First-principles data

| Crystal | Case | Theory | Remark | Result |
|---|---|---|---|---|
| gaseous MoCl4(thf)2 | name: tetrachlorobis(tetrahydrofuran)molybdenum | ωB97X-D3(BJ) | - | Hirshfeld charge q(Mo) 0.59 e; partial charge per Cl atom (Hirshfeld) -0.29 e; Hirshfeld charge on each tetrahydrofuran ligand 0.29 e; unpaired spin population on molybdenum from Hirshfeld analysis 1.59; Hirshfeld spin population on each Cl atom 0.08; Hirshfeld spin population on each tetrahydrofuran ligand 0.03 |
| gaseous Mo(vtms)(CO)4 | name: tetracarbonyl(vinyltrimethylsilane)molybdenum | ωB97X-D3(BJ) | a structure keeps a stray imaginary mode | Hirshfeld charge q(Mo) 0.26 e; Hirshfeld charge on the vinyltrimethylsilane ligand 0.07 e; lowest Hirshfeld charge on any carbonyl ligand -0.14 e; maximum Hirshfeld ligand charge q_max(CO) -0.05 e |